{"compound": "the gas-phase protolysis Al(CH3)2Cl + CH3OH → Al(CH3O)(CH3)2 + HCl", "method": "collision-limit rate theory on CCSD(T)//ωB97X-D3(BJ)", "remark": "the same calculation in ωB97M-V missed its lab check on rates; no saddle was found, and the real rate may be far lower", "base-10 logarithm of an upper limit to the limiting high-pressure rate constant k_∞ in cm³ molecule⁻¹ s⁻¹ at 100 °C": -13.9, "base-10 logarithm of an upper limit to the limiting high-pressure rate constant k_∞ in cm³ molecule⁻¹ s⁻¹ at 200 °C": -13.1, "base-10 logarithm of an upper limit to the limiting high-pressure rate constant k_∞ in cm³ molecule⁻¹ s⁻¹ at 300 °C": -12.6, "base-10 logarithm of an upper limit to the limiting high-pressure rate constant k_∞ in cm³ molecule⁻¹ s⁻¹ at 400 °C": -12.2}
{"compound": "gas-phase oxidative addition Rh(MeCp) + HI → RhH(MeCp)I", "method": "collision theory for hard spheres 5 Å across", "remark": "not checked against measurements; no saddle was found, and the real rate may be far lower; needs a change of spin, so may be far slower; may be far slower at low pressure", "upper limit of log10 of the reaction rate constant in cm³ per molecule per second (S = 0 pathway, 100 °C, P → ∞)": -9.6, "upper limit of log10 of the reaction rate constant in cm³ per molecule per second (S = 0 pathway, 200 °C, P → ∞)": -9.5, "upper limit of log10 of the reaction rate constant in cm³ per molecule per second (S = 0 pathway, 300 °C, P → ∞)": -9.5, "upper limit of log10 of the reaction rate constant in cm³ per molecule per second (S = 0 pathway, 400 °C, P → ∞)": -9.5}
{"compound": "gas-phase silyl group transfer between ScCl₃ and SiH₂Cl₂ producing Sc(SiHCl₂)Cl₂ and HCl", "method": "collision-limit rate theory on CCSD(T)//ωB97X-D3(BJ)", "remark": "not checked against measurements; no saddle was found, and the real rate may be far lower; a second search found a slower path, over a saddle", "base-10 logarithm of an upper limit to the limiting high-pressure rate constant k_∞ in cm³ molecule⁻¹ s⁻¹ at 100 °C": -31.0, "base-10 logarithm of an upper limit to the limiting high-pressure rate constant k_∞ in cm³ molecule⁻¹ s⁻¹ at 200 °C": -26.5, "base-10 logarithm of an upper limit to the limiting high-pressure rate constant k_∞ in cm³ molecule⁻¹ s⁻¹ at 300 °C": -23.5, "base-10 logarithm of an upper limit to the limiting high-pressure rate constant k_∞ in cm³ molecule⁻¹ s⁻¹ at 400 °C": -21.4}
{"compound": "gas-phase formation of ScHCl₂ and Al(CH₃)₂Cl from ScCl₃ and AlH(CH₃)₂ via ligand exchange", "method": "collision-limit rate theory on PBE0-D3(BJ)//ωB97X-D3(BJ)", "remark": "not checked against measurements; no saddle was found, and the real rate may be far lower; the pair may be trapped as a complex", "base-10 logarithm of an upper limit to the limiting high-pressure rate constant k_∞ in cm³ molecule⁻¹ s⁻¹ at 100 °C": -15.8, "base-10 logarithm of an upper limit to the limiting high-pressure rate constant k_∞ in cm³ molecule⁻¹ s⁻¹ at 200 °C": -14.2, "base-10 logarithm of an upper limit to the limiting high-pressure rate constant k_∞ in cm³ molecule⁻¹ s⁻¹ at 300 °C": -13.2, "base-10 logarithm of an upper limit to the limiting high-pressure rate constant k_∞ in cm³ molecule⁻¹ s⁻¹ at 400 °C": -12.5}